Crystal & Case & Theory & Remark & Result \\
\hline
diamond cubic Si & complex of Li in an interstitial position and a Si vacancy, net spin 2 μB at charge -1 and 1 μB at charge -2 & HISS & the spin is unsure; from an extrapolated curve; such barriers missed their lab check, and real ones can be far lower & classical barrier for hole capture at charge state -2 (configuration-coordinate diagram) 1.91 eV \\
organosilicate glass (SiCOH) with CH3/Si = 2/3 (Si$_{27}$C$_{18}$O$_{45}$H$_{54}$ model) & one H2O molecule, at one cell's bottleneck, centred 2.19 Å from the nearest atom of the undisturbed glass, closest contact H to H 2.23 Å & PBE0-D3(BJ) on r2SCAN+rVV10 geometries & not checked against measurements; the glass is a bond-switching model; a lower path may be missing; the top is approximate, as no saddle converged & activation energy of permeability (peak of the lowest-barrier path across the glass, gas-phase reference) -0.21 eV; energy barrier for diffusion along the easiest path through the glass (highest point minus lowest-energy site) 0.23 eV \\
sinoite (Si$_{2}$N$_{2}$O) & complex of a vacant N site and antisite O on the N sublattice, charge -1, spin 1/2, about C1 symmetry, nucleus: N with 3 Si at 1.71 to 1.80 Å, 3.77 Å from the atom with the most spin & r2SCAN on HSE06 geometries & - & ¹⁴N nuclear quadrupole coupling constant -2.22 MHz; net unpaired spin inside the atomic Voronoi polyhedron 0.054 electrons \\
amorphous Ga-Zn oxide (Ga:Zn = 5:1) & O atom (bonded to 4 Ga; to 3 Ga without the defect; 3.73 Å from the defect) at an O vacancy holding two H (charge +2; as one H on metal and a hydroxyl; the missing O was bonded to 3 Ga; nearest metals Ga at 1.8 Å, Ga at 1.9 Å, Ga at 2.2 Å, Ga at 3.4 Å and Ga at 3.7 Å) & LAK on r2SCAN geometries & such values missed their lab check; a learned potential made the glass & ¹⁷O QCC (C_Q) 3.17 MHz \\